DFT results

| compound | symmetry | case | functional | result |
|---|---|---|---|---|
| hafnia (HfO2) | P42/nmc, tetragonal | (001) biaxial strain, ε = +1.5% | rVV10 | strain energy per atom 8.413 meV/atom; ⟨σ_∥⟩ (tension positive) 7.987 GPa |
| RhIr3O8 | Cmmm, orthorhombic | under +1.12% shear between [001] and [010] | MACE-MPA-0 (machine-learned potential) | strain energy per atom 0.411 meV/atom; shearing stress 1.063 GPa |